Relaxed structures from a DFT study of an adatom of Pt on free-standing monolayer 1T-ZrSe2

They can include metastable forms and reference structures, such as a clean host or a free molecule. Learned potentials proposed many of the starting structures, and made any amorphous part.

A slab (PtSe72Zr36, charge +2, net moment 2 μB), relaxed in HSE06:
109
Lattice="22.7534 0 0 -11.3767 19.705 0 0 0 19" pbc="T T F"
Se 5.697 1.1 7.713
Se 9.48 1.095 7.728
Se 13.278 1.095 7.735
Se 17.057 1.1 7.729
Se 3.783 4.362 7.735
Se 7.585 4.375 7.726
Se 11.379 4.377 7.733
Se 15.172 4.373 7.735
Se 18.967 4.36 7.744
Se -1.893 7.652 7.714
Se 1.89 7.654 7.712
Se 5.692 7.661 7.715
Se 9.483 7.664 7.725
Se 13.272 7.662 7.728
Se 17.061 7.657 7.719
Se 0 10.947 7.701
Se 11.376 10.936 7.713
Se -3.797 10.953 7.708
Se 3.796 10.956 7.711
Se 7.594 10.963 7.734
Se 15.158 10.96 7.731
Se -5.707 14.242 7.739
Se -1.904 14.232 7.708
Se 1.906 14.234 7.713
Se 5.707 14.246 7.749
Se -3.809 17.518 7.731
Se 0.002 17.521 7.719
Se 3.811 17.52 7.744
Se 1.849 1.063 7.796
Se 20.897 1.063 7.804
Se -0.004 4.354 7.75
Se 9.485 14.288 7.795
Se 13.266 14.286 7.79
Se -7.635 17.494 7.79
Se 7.632 17.496 7.803
Se 11.373 17.517 7.813
Zr 3.855 0.037 9.237
Zr 11.376 13.063 9.236
Zr 11.375 0.002 9.291
Zr 18.897 0.037 9.253
Zr -1.902 3.3 9.329
Zr 1.901 3.3 9.321
Zr 5.7 3.312 9.305
Zr 9.486 3.287 9.3
Zr 13.267 3.286 9.306
Zr 17.053 3.312 9.321
Zr -3.788 6.578 9.277
Zr -0.001 6.572 9.288
Zr 3.786 6.579 9.269
Zr 7.585 6.568 9.284
Zr 11.376 6.561 9.3
Zr 15.166 6.567 9.291
Zr -5.676 9.85 9.269
Zr 9.462 9.828 9.304
Zr 13.29 9.829 9.305
Zr -1.893 9.854 9.266
Zr 1.892 9.855 9.266
Zr 5.676 9.852 9.269
Zr -7.572 13.121 9.312
Zr -3.789 13.134 9.279
Zr 0 13.132 9.266
Zr 3.789 13.135 9.287
Zr 7.573 13.124 9.32
Zr -5.67 16.417 9.312
Zr -1.889 16.411 9.269
Zr 1.889 16.411 9.276
Zr 5.672 16.418 9.328
Zr -3.763 19.701 9.305
Zr 3.762 19.7 9.32
Zr 0 0.007 9.411
Zr -9.47 16.415 9.401
Zr 9.474 16.417 9.41
Se -3.789 8.764 10.838
Se 0 8.765 10.837
Se 3.788 8.76 10.835
Se -1.893 12.04 10.834
Se 1.89 12.038 10.837
Se -0.003 15.32 10.838
Se 0.003 2.206 10.92
Se 3.808 2.186 10.86
Se 7.585 2.19 10.855
Se 11.374 2.184 10.86
Se 15.164 2.192 10.867
Se 18.947 2.188 10.873
Se -1.898 5.489 10.865
Se 1.9 5.487 10.86
Se 5.682 5.484 10.852
Se 9.475 5.477 10.856
Se 13.275 5.478 10.86
Se 17.071 5.488 10.862
Se 7.572 8.758 10.852
Se 11.376 8.756 10.854
Se 15.181 8.761 10.854
Se -5.679 12.035 10.854
Se 5.679 12.031 10.859
Se 9.491 12.03 10.859
Se 13.265 12.031 10.856
Se -7.568 15.316 10.909
Se -3.782 15.321 10.854
Se 3.778 15.32 10.864
Se 7.571 15.315 10.919
Se -5.683 18.622 10.856
Se -1.893 18.598 10.854
Se 1.887 18.597 10.862
Se 5.681 18.622 10.872
Se 11.38 15.116 11.055
Se -9.297 18.712 11.056
Se 9.304 18.711 11.063
Pt 11.381 17.513 11.299

A slab (PtSe72Zr36), relaxed in HSE06:
109
Lattice="22.7534 0 0 -11.3767 19.705 0 0 0 19" pbc="T T F"
Se 11.376 4.379 7.631
Se 5.661 1.079 7.702
Se 9.468 1.08 7.653
Se 13.284 1.08 7.652
Se 17.09 1.08 7.701
Se 3.757 4.365 7.72
Se 7.565 4.376 7.653
Se 15.187 4.376 7.652
Se 18.995 4.365 7.719
Se -1.884 7.662 7.715
Se 1.883 7.662 7.715
Se 5.668 7.675 7.681
Se 9.473 7.681 7.653
Se 13.279 7.681 7.653
Se 17.085 7.675 7.681
Se -0.001 10.947 7.713
Se -3.788 10.959 7.715
Se 3.786 10.959 7.715
Se 7.579 10.985 7.719
Se 11.376 10.978 7.702
Se 15.173 10.985 7.721
Se -1.905 14.221 7.716
Se 1.903 14.221 7.715
Se -3.823 17.492 7.72
Se -0.001 17.492 7.681
Se 3.821 17.493 7.719
Se 1.834 1.058 7.838
Se 20.919 1.058 7.836
Se -0.001 4.358 7.766
Se -5.708 14.242 7.768
Se 5.706 14.242 7.766
Se 9.481 14.304 7.837
Se 13.271 14.304 7.838
Se -7.649 17.48 7.839
Se 7.647 17.479 7.836
Se 11.376 17.516 7.886
Zr 11.376 0.001 9.208
Zr 9.481 3.284 9.195
Zr 13.272 3.284 9.194
Zr 7.585 6.568 9.208
Zr 11.376 6.567 9.195
Zr 15.167 6.568 9.208
Zr 3.809 0.009 9.281
Zr 18.944 0.01 9.278
Zr 1.902 3.282 9.34
Zr 5.688 3.294 9.252
Zr 17.065 3.294 9.251
Zr 20.851 3.283 9.34
Zr -3.791 6.571 9.259
Zr 0 6.564 9.294
Zr 3.789 6.571 9.259
Zr 9.472 9.848 9.252
Zr 13.28 9.848 9.252
Zr -5.686 9.853 9.26
Zr -1.895 9.853 9.277
Zr 1.894 9.854 9.277
Zr 5.684 9.852 9.259
Zr -3.797 13.139 9.295
Zr -0.001 13.135 9.277
Zr 3.795 13.139 9.293
Zr 7.587 13.13 9.34
Zr 11.376 13.118 9.281
Zr 15.163 13.132 9.342
Zr -5.688 16.426 9.342
Zr -1.896 16.418 9.26
Zr 1.894 16.418 9.259
Zr 5.685 16.427 9.34
Zr -3.785 19.7 9.252
Zr 3.783 19.7 9.251
Zr 9.494 16.428 9.518
Zr 13.256 16.43 9.52
Zr 11.376 19.687 9.519
Se 7.607 2.203 10.788
Se 11.376 2.197 10.759
Se 15.145 2.203 10.787
Se 5.708 5.484 10.8
Se 9.486 5.47 10.76
Se 13.266 5.47 10.76
Se 17.044 5.484 10.8
Se 7.585 8.735 10.8
Se 11.376 8.731 10.788
Se 15.167 8.735 10.8
Se -3.798 8.755 10.828
Se -0.001 8.765 10.843
Se 3.797 8.755 10.828
Se -1.89 12.038 10.844
Se 1.889 12.038 10.843
Se -0.001 15.332 10.828
Se -1.877 18.623 10.8
Se 1.876 18.623 10.799
Se 3.84 2.22 10.858
Se 18.912 2.218 10.856
Se -1.911 5.501 10.86
Se 1.91 5.501 10.86
Se -5.673 12.016 10.861
Se 5.671 12.016 10.86
Se 9.478 11.985 10.857
Se 13.273 11.985 10.858
Se -3.762 15.325 10.861
Se 3.761 15.325 10.86
Se -5.639 18.638 10.858
Se 5.638 18.638 10.856
Se -0.001 2.247 10.954
Se -7.536 15.298 10.955
Se 7.534 15.298 10.954
Se 11.374 15.094 11.077
Se -9.281 18.727 11.077
Se 9.278 18.727 11.073
Pt 11.375 17.516 11.369

A slab (PtSe72Zr36), relaxed in HSE06:
109
Lattice="22.7534 0 0 -11.3767 19.705 0 0 0 19" pbc="T T F"
Se 9.467 1.099 7.635
Se 13.26 1.098 7.578
Se 17.033 1.101 7.573
Se 20.768 1.123 7.603
Se 11.342 4.389 7.61
Se 15.145 4.392 7.57
Se 18.953 4.388 7.586
Se -1.881 7.664 7.6
Se 13.247 7.688 7.606
Se 17.058 7.677 7.58
Se 0.022 10.935 7.616
Se -3.79 10.961 7.607
Se 15.156 10.974 7.644
Se -1.892 14.218 7.618
Se 1.926 14.208 7.622
Se 0 17.505 7.603
Se 3.82 17.49 7.622
Se 3.776 4.328 7.733
Se 0.03 4.354 7.675
Se 7.541 4.365 7.686
Se 1.917 7.649 7.65
Se 5.676 7.656 7.677
Se 9.451 7.679 7.654
Se 3.812 10.947 7.66
Se 7.584 10.974 7.7
Se 11.36 10.981 7.686
Se 5.728 14.227 7.694
Se -5.705 14.259 7.685
Se -3.822 17.508 7.681
Se 5.669 1.062 7.783
Se 9.499 14.315 7.824
Se 11.41 17.446 7.833
Se 7.676 17.47 7.762
Se 1.945 1.002 7.859
Se 13.268 14.353 7.852
Se -7.677 17.523 7.907
Zr 18.83 0.023 9.136
Zr 22.61 0.117 9.121
Zr 13.26 3.298 9.144
Zr 17.031 3.324 9.148
Zr -3.818 6.612 9.138
Zr 15.15 6.591 9.134
Zr 3.733 19.7 9.147
Zr 9.485 3.293 9.208
Zr 20.797 3.348 9.202
Zr -0.004 6.569 9.183
Zr 3.794 6.575 9.239
Zr 7.585 6.578 9.227
Zr 11.367 6.582 9.178
Zr -5.704 9.884 9.165
Zr -1.889 9.854 9.164
Zr 1.901 9.853 9.206
Zr 5.7 9.87 9.242
Zr 9.479 9.87 9.244
Zr 13.269 9.866 9.206
Zr -3.791 13.118 9.199
Zr 0.008 13.133 9.172
Zr 3.81 13.131 9.231
Zr -1.877 16.403 9.171
Zr 1.912 16.403 9.155
Zr 5.712 16.41 9.238
Zr -3.753 19.697 9.25
Zr -0.009 19.7 9.157
Zr 1.887 3.293 9.332
Zr 5.699 3.299 9.315
Zr 7.623 13.167 9.304
Zr 11.387 13.154 9.279
Zr 15.136 13.161 9.262
Zr -5.657 16.382 9.296
Zr -7.479 19.683 9.447
Zr 9.573 16.51 9.531
Zr -9.476 16.52 9.659
Se 11.397 2.183 10.728
Se 15.148 2.199 10.699
Se 18.893 2.223 10.72
Se -1.928 5.501 10.741
Se 13.28 5.473 10.713
Se 17.049 5.491 10.702
Se -3.789 8.75 10.718
Se 15.181 8.741 10.729
Se -0.014 8.761 10.746
Se -1.877 12.029 10.739
Se 0.017 15.316 10.733
Se 1.897 18.606 10.721
Se 5.636 18.652 10.748
Se -0.094 2.198 10.791
Se 7.632 2.19 10.813
Se 1.862 5.504 10.814
Se 5.691 5.498 10.825
Se 9.497 5.476 10.766
Se 7.581 8.749 10.799
Se 11.388 8.74 10.768
Se 3.777 8.754 10.789
Se -5.643 11.996 10.769
Se 1.887 12.039 10.762
Se 5.664 12.026 10.817
Se 9.476 12.004 10.847
Se 13.295 11.992 10.821
Se -3.725 15.293 10.789
Se 3.767 15.336 10.771
Se -1.829 18.585 10.761
Se 3.793 2.237 10.905
Se -7.448 15.208 10.928
Se 7.515 15.313 10.888
Se -5.525 18.574 10.896
Se 11.355 15.177 11.038
Se 9.164 18.668 11.019
Pt 11.559 18.293 11.149
Se -8.832 18.383 11.43

A slab (PtSe72Zr36, charge -1, net moment 1 μB), relaxed in r2SCAN+rVV10:
109
Lattice="22.7573 0 0 -11.3786 19.7084 0 0 0 19" pbc="T T F"
Se 9.47 1.078 7.706
Se 13.287 1.077 7.7
Se 7.566 4.376 7.705
Se 11.379 4.378 7.672
Se 15.192 4.378 7.698
Se 5.67 7.675 7.734
Se 9.475 7.682 7.701
Se 13.284 7.684 7.701
Se 17.089 7.679 7.737
Se -0.002 17.494 7.738
Se 5.656 1.074 7.766
Se 17.104 1.074 7.754
Se 0.002 4.359 7.819
Se 3.76 4.365 7.77
Se 19.002 4.367 7.765
Se -1.886 7.664 7.771
Se 1.887 7.662 7.77
Se -0.001 10.949 7.771
Se -3.79 10.962 7.779
Se 3.789 10.958 7.768
Se 7.58 10.987 7.766
Se 11.38 10.988 7.76
Se 15.179 10.989 7.775
Se -5.706 14.245 7.832
Se -1.906 14.226 7.779
Se 1.901 14.226 7.77
Se 5.708 14.244 7.817
Se -3.823 17.494 7.778
Se 3.823 17.493 7.766
Se 1.849 1.058 7.892
Se 20.916 1.059 7.886
Se 9.489 14.294 7.887
Se 13.272 14.295 7.896
Se -7.64 17.493 7.898
Se 7.643 17.49 7.885
Se 11.384 17.518 7.906
Zr 9.48 3.283 9.242
Zr 13.279 3.283 9.237
Zr 11.379 6.572 9.239
Zr 7.581 0 9.31
Zr 11.379 0.002 9.264
Zr 15.178 0 9.298
Zr 5.687 3.281 9.309
Zr 17.072 3.28 9.297
Zr 3.796 6.563 9.321
Zr 7.588 6.569 9.262
Zr 15.17 6.568 9.26
Zr 18.962 6.564 9.321
Zr -1.897 9.851 9.337
Zr 1.9 9.852 9.333
Zr 5.696 9.852 9.317
Zr 9.485 9.86 9.3
Zr 13.272 9.859 9.305
Zr 17.062 9.854 9.328
Zr 0.002 13.141 9.336
Zr 3.799 13.141 9.345
Zr -1.899 16.429 9.328
Zr 1.899 16.429 9.321
Zr 18.969 -0.002 9.371
Zr 1.901 3.275 9.396
Zr 20.857 3.278 9.395
Zr 0.002 6.562 9.35
Zr -3.795 13.14 9.364
Zr 7.593 13.139 9.397
Zr 11.38 13.141 9.38
Zr 15.164 13.139 9.407
Zr -5.693 16.427 9.409
Zr 5.693 16.431 9.396
Zr -7.583 19.706 9.386
Zr 9.496 16.429 9.548
Zr 13.262 16.432 9.56
Zr 11.38 19.693 9.557
Se 11.382 2.201 10.812
Se 15.151 2.203 10.845
Se 9.493 5.47 10.813
Se 13.267 5.468 10.81
Se 11.378 8.73 10.849
Se 3.836 2.236 10.931
Se 7.612 2.205 10.855
Se 18.921 2.232 10.921
Se -1.908 5.5 10.919
Se 1.909 5.502 10.919
Se 5.713 5.485 10.861
Se 17.045 5.481 10.856
Se 7.589 8.735 10.857
Se 15.166 8.732 10.861
Se -3.797 8.754 10.893
Se 0.002 8.766 10.903
Se 3.8 8.757 10.888
Se -5.672 12.018 10.93
Se -1.887 12.039 10.909
Se 1.893 12.04 10.902
Se 5.671 12.02 10.917
Se 9.465 11.983 10.926
Se 13.288 11.982 10.931
Se -3.762 15.327 10.931
Se 0.003 15.335 10.893
Se 3.764 15.325 10.917
Se -5.629 18.633 10.935
Se -1.874 18.63 10.864
Se 1.881 18.63 10.857
Se 5.632 18.63 10.922
Se 0 2.243 11.02
Se -7.541 15.303 11.03
Se 7.542 15.303 11.017
Se 11.375 15.076 11.172
Se -9.265 18.741 11.176
Se 9.262 18.738 11.165
Pt 11.379 17.52 11.328

A slab (PtSe72Zr36, charge -1, net moment 1 μB), relaxed in HSE06:
109
Lattice="22.7534 0 0 -11.3767 19.705 0 0 0 19" pbc="T T F"
Se 5.65 1.073 7.742
Se 9.468 1.08 7.685
Se 13.287 1.079 7.687
Se 17.103 1.072 7.747
Se 3.755 4.362 7.746
Se 7.564 4.377 7.684
Se 11.377 4.38 7.66
Se 15.189 4.376 7.686
Se 18.998 4.362 7.749
Se -1.887 7.659 7.737
Se 1.887 7.659 7.736
Se 5.67 7.677 7.71
Se 9.474 7.685 7.687
Se 13.28 7.684 7.687
Se 17.083 7.675 7.711
Se 0 10.949 7.73
Se -3.793 10.96 7.739
Se 3.793 10.961 7.741
Se 11.376 10.994 7.749
Se -1.906 14.226 7.74
Se 1.906 14.227 7.742
Se -3.826 17.492 7.75
Se 0.001 17.494 7.713
Se -0.001 4.353 7.797
Se 7.582 10.992 7.755
Se 15.171 10.99 7.753
Se -5.713 14.245 7.802
Se 5.713 14.246 7.807
Se 3.828 17.492 7.755
Se 1.839 1.056 7.878
Se 20.912 1.056 7.882
Se 9.485 14.3 7.887
Se 13.266 14.299 7.885
Se -7.647 17.486 7.88
Se 7.644 17.486 7.887
Se 11.376 17.515 7.916
Zr 11.376 0.002 9.24
Zr 9.476 3.283 9.221
Zr 13.276 3.283 9.223
Zr 7.586 6.569 9.239
Zr 11.376 6.574 9.223
Zr 15.168 6.569 9.24
Zr 7.574 -0.001 9.28
Zr 15.179 0 9.285
Zr 5.682 3.278 9.279
Zr 17.071 3.277 9.282
Zr 0.001 6.561 9.314
Zr 3.794 6.562 9.289
Zr 18.958 6.563 9.291
Zr -1.898 9.851 9.292
Zr 1.898 9.852 9.293
Zr 5.695 9.853 9.294
Zr 9.484 9.863 9.287
Zr 13.269 9.863 9.285
Zr 17.058 9.854 9.293
Zr -3.798 13.14 9.319
Zr 0 13.14 9.295
Zr 3.799 13.141 9.321
Zr -1.901 16.428 9.292
Zr 1.9 16.428 9.296
Zr 1.898 3.273 9.375
Zr 20.855 3.275 9.379
Zr 7.594 13.141 9.388
Zr 15.159 13.141 9.384
Zr 11.376 13.151 9.37
Zr -5.697 16.427 9.381
Zr 5.696 16.429 9.389
Zr -7.595 19.699 9.36
Zr 7.596 19.699 9.366
Zr 9.498 16.431 9.563
Zr 13.256 16.432 9.56
Zr 11.377 19.687 9.559
Se 7.607 2.204 10.824
Se 11.376 2.2 10.789
Se 15.145 2.205 10.827
Se 5.708 5.485 10.829
Se 9.487 5.47 10.789
Se 13.265 5.47 10.79
Se 17.045 5.486 10.831
Se 7.584 8.734 10.833
Se 11.377 8.731 10.829
Se 15.169 8.735 10.833
Se -1.877 18.624 10.831
Se 1.875 18.624 10.834
Se 3.836 2.236 10.902
Se 18.917 2.238 10.906
Se -1.906 5.509 10.888
Se 1.907 5.508 10.886
Se -3.793 8.757 10.852
Se 0 8.769 10.859
Se 3.793 8.756 10.851
Se -5.664 12.016 10.892
Se -1.887 12.037 10.861
Se 1.885 12.036 10.863
Se 5.663 12.015 10.895
Se 9.464 11.981 10.912
Se 13.291 11.981 10.91
Se -3.758 15.32 10.891
Se -0.001 15.329 10.854
Se 3.756 15.319 10.895
Se -5.627 18.628 10.904
Se 5.627 18.629 10.911
Se 0.001 2.254 11.005
Se -7.53 15.297 11.009
Se 7.532 15.297 11.014
Se 11.377 15.074 11.16
Se -9.259 18.74 11.154
Se 9.262 18.74 11.157
Pt 11.378 17.518 11.34

A slab (PtSe72Zr36, charge -2), relaxed in r2SCAN+rVV10:
109
Lattice="22.7573 0 0 -11.3786 19.7084 0 0 0 19" pbc="T T F"
Se 7.577 4.363 7.745
Se 11.391 4.363 7.746
Se 5.671 7.664 7.746
Se 9.484 7.665 7.712
Se 13.297 7.664 7.746
Se 7.578 10.968 7.746
Se 11.39 10.968 7.746
Se 5.661 1.07 7.809
Se 9.484 1.071 7.78
Se 13.307 1.07 7.81
Se 3.758 4.359 7.805
Se 15.209 4.359 7.805
Se 1.861 7.652 7.809
Se 17.107 7.651 7.81
Se -3.783 10.946 7.814
Se -0.007 10.947 7.814
Se 3.773 10.962 7.781
Se 15.195 10.962 7.781
Se -5.686 14.243 7.814
Se -1.895 14.234 7.809
Se 1.896 14.243 7.814
Se 5.684 14.272 7.81
Se 9.484 14.277 7.807
Se 13.284 14.272 7.81
Se -3.798 17.512 7.813
Se 0.009 17.513 7.814
Se 1.846 1.076 7.933
Se 17.121 1.076 7.933
Se 20.862 1.094 7.922
Se -0.041 4.345 7.933
Se 19.009 4.346 7.933
Se -1.895 7.642 7.864
Se -7.603 17.53 7.864
Se 3.814 17.53 7.865
Se 7.597 17.573 7.934
Se 11.372 17.573 7.934
Zr 5.673 3.285 9.344
Zr 9.484 3.288 9.304
Zr 13.295 3.287 9.345
Zr 3.785 6.553 9.344
Zr 7.581 6.566 9.281
Zr 11.385 6.567 9.282
Zr 15.181 6.553 9.345
Zr 5.693 9.853 9.304
Zr 9.483 9.862 9.282
Zr 13.275 9.853 9.305
Zr 7.596 13.155 9.346
Zr 11.371 13.154 9.346
Zr 3.779 0.008 9.444
Zr 7.579 0.012 9.368
Zr 11.388 0.013 9.37
Zr 15.188 0.01 9.445
Zr 1.879 3.274 9.448
Zr 17.091 3.273 9.447
Zr 0 6.552 9.444
Zr 18.965 6.552 9.445
Zr -1.894 9.844 9.392
Zr 1.905 9.841 9.369
Zr 17.063 9.842 9.37
Zr -3.795 13.136 9.374
Zr 0.008 13.136 9.375
Zr 3.81 13.141 9.369
Zr 15.159 13.141 9.37
Zr -5.695 16.428 9.392
Zr -1.893 16.43 9.374
Zr 1.908 16.43 9.392
Zr 5.707 16.436 9.445
Zr 9.485 16.446 9.449
Zr 13.262 16.433 9.444
Zr 18.988 0.012 9.594
Zr 22.74 0.012 9.595
Zr 20.863 3.262 9.594
Se 7.607 2.207 10.904
Se 11.36 2.207 10.905
Se 5.716 5.489 10.897
Se 9.484 5.486 10.855
Se 13.252 5.489 10.898
Se 3.819 8.769 10.904
Se 7.597 8.754 10.855
Se 11.371 8.754 10.855
Se 15.148 8.769 10.905
Se -5.691 12.042 10.934
Se 1.902 12.042 10.934
Se 5.695 12.018 10.905
Se 9.484 12.015 10.898
Se 13.273 12.019 10.905
Se -1.895 12.053 10.944
Se -3.783 15.325 10.943
Se -0.006 15.325 10.944
Se -1.895 18.619 10.934
Se 3.862 2.199 10.978
Se 15.107 2.199 10.978
Se 1.939 5.529 10.978
Se 17.029 5.528 10.979
Se -3.801 8.79 10.964
Se 0.011 8.79 10.964
Se -7.562 15.306 10.964
Se 3.773 15.306 10.964
Se 7.562 15.267 10.979
Se 11.406 15.267 10.979
Se -5.657 18.607 10.963
Se 1.867 18.607 10.964
Se -1.894 5.528 11.075
Se -9.433 18.587 11.075
Se 5.644 18.586 11.075
Se 0.245 2.329 11.243
Se 18.724 2.329 11.243
Se 9.484 18.336 11.244
Pt 20.862 1.097 11.288

A slab (PtSe72Zr36, charge -2, net moment 2 μB), relaxed in r2SCAN+rVV10:
109
Lattice="22.7573 0 0 -11.3786 19.7084 0 0 0 19" pbc="T T F"
Se 9.482 1.072 7.738
Se 7.575 4.366 7.709
Se 11.39 4.365 7.705
Se 5.671 7.661 7.712
Se 9.483 7.664 7.685
Se 13.296 7.663 7.712
Se 3.773 10.959 7.738
Se 7.579 10.966 7.707
Se 11.388 10.969 7.711
Se 15.194 10.961 7.738
Se 5.658 1.071 7.775
Se 13.304 1.071 7.771
Se 3.762 4.362 7.759
Se 15.205 4.362 7.761
Se -1.894 7.641 7.828
Se 1.861 7.647 7.778
Se 17.105 7.649 7.777
Se -3.782 10.946 7.77
Se -0.01 10.946 7.765
Se -5.687 14.243 7.773
Se -1.898 14.231 7.767
Se 1.895 14.242 7.769
Se 5.684 14.267 7.772
Se 9.484 14.272 7.767
Se 13.28 14.269 7.777
Se -7.603 17.532 7.824
Se -3.801 17.511 7.764
Se 0.007 17.512 7.766
Se 3.812 17.53 7.813
Se 1.845 1.073 7.895
Se 17.125 1.071 7.889
Se 20.861 1.091 7.903
Se -0.045 4.348 7.893
Se 19.016 4.349 7.888
Se 7.593 17.58 7.888
Se 11.376 17.58 7.89
Zr 7.585 0.006 9.323
Zr 11.382 0.006 9.324
Zr 5.684 3.286 9.312
Zr 9.481 3.286 9.271
Zr 13.28 3.287 9.308
Zr 3.789 6.563 9.313
Zr 7.583 6.567 9.254
Zr 11.381 6.567 9.252
Zr 15.178 6.565 9.31
Zr -5.689 9.852 9.329
Zr 1.9 9.851 9.326
Zr 5.688 9.85 9.272
Zr 9.482 9.858 9.254
Zr 13.277 9.853 9.272
Zr -7.588 13.142 9.328
Zr -3.791 13.138 9.335
Zr 0.003 13.137 9.334
Zr 3.8 13.141 9.324
Zr 7.585 13.142 9.31
Zr 11.381 13.143 9.316
Zr -1.896 16.428 9.331
Zr 1.9 16.425 9.348
Zr 3.795 0.007 9.409
Zr 15.173 0.008 9.398
Zr 1.899 3.284 9.388
Zr 17.072 3.282 9.38
Zr 0.007 6.566 9.411
Zr 18.963 6.564 9.407
Zr -1.895 9.847 9.354
Zr -5.692 16.425 9.355
Zr 5.695 16.43 9.399
Zr 9.481 16.424 9.379
Zr 13.269 16.428 9.403
Zr -1.889 3.277 9.548
Zr -0.006 0.014 9.553
Zr 18.98 0.012 9.551
Se 9.485 5.486 10.824
Se 7.596 8.756 10.826
Se 11.374 8.755 10.828
Se 3.859 2.208 10.94
Se 7.609 2.204 10.873
Se 11.362 2.205 10.868
Se 15.114 2.206 10.933
Se 1.945 5.524 10.94
Se 5.717 5.491 10.861
Se 13.254 5.489 10.858
Se 17.026 5.519 10.934
Se -3.801 8.791 10.934
Se 0.014 8.792 10.932
Se 3.817 8.773 10.874
Se 15.152 8.77 10.87
Se -5.69 12.044 10.895
Se 1.903 12.045 10.892
Se 5.693 12.024 10.867
Se 9.483 12.019 10.859
Se 13.275 12.023 10.869
Se -1.893 12.058 10.906
Se -7.562 15.307 10.933
Se -3.78 15.326 10.908
Se -0.004 15.327 10.908
Se 3.775 15.306 10.924
Se 7.571 15.273 10.933
Se 11.395 15.273 10.935
Se -5.654 18.612 10.928
Se -1.893 18.62 10.891
Se 1.868 18.612 10.922
Se -1.894 5.525 11.028
Se -9.436 18.589 11.026
Se 5.645 18.589 11.019
Se 0.23 2.322 11.184
Se 18.744 2.315 11.173
Se 9.48 18.367 11.17
Pt 20.869 1.106 11.315

A slab (PtSe72Zr36, charge -2), relaxed in HSE06:
109
Lattice="22.7534 0 0 -11.3767 19.705 0 0 0 19" pbc="T T F"
Se 7.571 4.361 7.731
Se 11.39 4.361 7.73
Se 5.665 7.662 7.731
Se 9.48 7.664 7.697
Se 13.296 7.662 7.729
Se 7.575 10.969 7.731
Se 11.386 10.969 7.73
Se 5.655 1.069 7.798
Se 9.481 1.071 7.764
Se 13.307 1.069 7.797
Se 3.748 4.354 7.795
Se 15.214 4.354 7.793
Se 1.856 7.648 7.799
Se 17.106 7.648 7.797
Se -3.782 10.944 7.796
Se -0.009 10.944 7.797
Se 3.771 10.96 7.764
Se 15.191 10.961 7.762
Se -5.687 14.243 7.796
Se -1.896 14.232 7.791
Se 1.895 14.243 7.797
Se 5.682 14.275 7.798
Se 9.48 14.284 7.793
Se 13.279 14.275 7.796
Se -3.8 17.511 7.797
Se 0.009 17.51 7.797
Se 1.841 1.072 7.931
Se 17.121 1.071 7.929
Se 20.857 1.096 7.938
Se -0.048 4.344 7.931
Se 19.011 4.344 7.93
Se -1.895 7.639 7.853
Se -7.605 17.529 7.852
Se 3.814 17.529 7.853
Se 7.592 17.577 7.929
Se 11.37 17.577 7.929
Zr 11.387 0.015 9.35
Zr 5.661 3.284 9.327
Zr 9.481 3.287 9.284
Zr 13.301 3.285 9.325
Zr 3.778 6.546 9.327
Zr 15.184 6.546 9.324
Zr 7.576 6.565 9.26
Zr 11.385 6.565 9.259
Zr 17.059 9.838 9.349
Zr 5.69 9.853 9.285
Zr 9.481 9.863 9.259
Zr 13.272 9.853 9.283
Zr 3.809 13.14 9.35
Zr 15.152 13.14 9.349
Zr 7.598 13.162 9.326
Zr 11.364 13.162 9.325
Zr 3.77 0.009 9.433
Zr 7.574 0.014 9.35
Zr 15.192 0.01 9.432
Zr 1.858 3.263 9.445
Zr 17.104 3.262 9.442
Zr -0.004 6.546 9.434
Zr 18.966 6.545 9.432
Zr -1.896 9.842 9.376
Zr 1.903 9.838 9.35
Zr -3.798 13.134 9.352
Zr 0.006 13.134 9.353
Zr -5.698 16.427 9.375
Zr -1.896 16.428 9.353
Zr 1.906 16.428 9.376
Zr 5.707 16.438 9.432
Zr 13.254 16.437 9.431
Zr 9.48 16.466 9.442
Zr 18.987 0.016 9.606
Zr 22.728 0.016 9.607
Zr 20.858 3.256 9.607
Se 9.481 5.487 10.83
Se 7.595 8.753 10.83
Se 11.367 8.753 10.829
Se 7.605 2.207 10.881
Se 11.358 2.208 10.88
Se 5.713 5.489 10.874
Se 13.249 5.489 10.872
Se -3.803 8.793 10.943
Se 0.011 8.793 10.944
Se 3.817 8.768 10.881
Se 15.145 8.767 10.879
Se -5.692 12.041 10.907
Se 1.9 12.041 10.908
Se 5.694 12.018 10.881
Se 9.481 12.015 10.873
Se 13.268 12.017 10.879
Se -1.896 12.054 10.919
Se -7.56 15.301 10.943
Se -3.782 15.321 10.919
Se -0.009 15.322 10.919
Se 3.768 15.301 10.943
Se -5.653 18.603 10.943
Se -1.896 18.616 10.908
Se 1.862 18.604 10.943
Se 3.863 2.198 10.963
Se 15.1 2.198 10.961
Se 1.938 5.531 10.964
Se 17.024 5.531 10.961
Se 7.557 15.263 10.962
Se 11.405 15.263 10.961
Se -1.896 5.541 11.071
Se -9.423 18.578 11.07
Se 5.631 18.578 11.07
Se 0.245 2.331 11.242
Se 18.716 2.332 11.24
Se 9.481 18.328 11.24
Pt 20.857 1.096 11.303
